- tetragonal VMo5Ge2 [No. 115]: hybrid DFT (HSE06) (remark: without LO-TO splitting) top zone-centre optical mode 280 cm-1